First-principles data

Formula; Space group; Theory; Density-of-states mass of conduction electrons [m_0]; Conduction-band effective DOS at 300 K [cm^-3]; E_CB2 − E_CB1 [eV]; Hole eff. mass [m_0]; Hole density-of-states effective mass [m_0]; Effective density of states at the valence band edge at 300 K [cm^-3]
In2GaAlS4; I-4; r²SCAN+rVV10; 1.0; 2.5e+19; 0.53; 0.55; 0.86; 2e+19
C4N4S3; No. 60; r²SCAN+rVV10; 9.6; 7.5e+20; 0.00; 4.6; 8.8; 6.5e+20
C16H8F3NS3; No. 2; r²SCAN+rVV10; 3.8; 1.8e+20; 0.29; 4.4; 6.7; 4.4e+20
C7H13NO8; No. 4; r²SCAN+rVV10; 10; 8e+20; 0.00; 6.6; 5.6; 3.3e+20